tetragonal LaRh2IrB (space group P4/mmm, tetragonal) | r2SCAN meta-GGA | mean Bader charge (La): 1.53 e | mean Bader charge (Rh): -0.36 e | mean Bader charge (Ir): -0.72 e | mean Bader charge (B): -0.09 e